DFT results

When rhombohedral Zr3ON [R-3] is calculated with r2SCAN, the zz component of the Zr electric-field-gradient tensor in its principal axis system is 6.11 ×10²¹ V/m², the η of the EFG at Zr is 0.37, the Zr NQCC (absolute value) is 26.0 MHz, the highest pure quadrupole resonance frequency of zirconium is 7.61 MHz, the zz component of the O electric-field-gradient tensor in its principal axis system is -1.59 ×10²¹ V/m² and the η of the EFG at O is 0.00.
When monoclinic InAu5Sb2 [P21/m] is calculated with r2SCAN, the zz component of the In electric-field-gradient tensor in its principal axis system is -12.4 ×10²¹ V/m², the η of the EFG at In is 0.08, the In NQCC (absolute value) is 232 MHz, the highest pure quadrupole resonance frequency of indium is 38.7 MHz, the zz component of the Sb electric-field-gradient tensor in its principal axis system is 10.6 ×10²¹ V/m² and the η of the EFG at Sb is 0.11.
When tetragonal AlCrMo [I4mm] is calculated with r2SCAN, the zz component of the Mo electric-field-gradient tensor in its principal axis system is 0.41 ×10²¹ V/m², the η of the EFG at Mo is 0.00, the Mo NQCC (absolute value) is 0.218 MHz, the highest pure quadrupole resonance frequency of molybdenum is 0.066 MHz, the zz component of the Cr electric-field-gradient tensor in its principal axis system is -1.74 ×10²¹ V/m² and the η of the EFG at Cr is 0.00.
We ran r2SCAN on monoclinic Zn2Ag6Mg [C2/c] and found that its zz component of the Mg electric-field-gradient tensor in its principal axis system is -0.18 ×10²¹ V/m², its η of the EFG at Mg is 0.94, its Mg NQCC (absolute value) is 0.887 MHz, its highest pure quadrupole resonance frequency of magnesium is 0.237 MHz, its zz component of the Zn electric-field-gradient tensor in its principal axis system is -0.83 ×10²¹ V/m² and its η of the EFG at Zn is 0.85.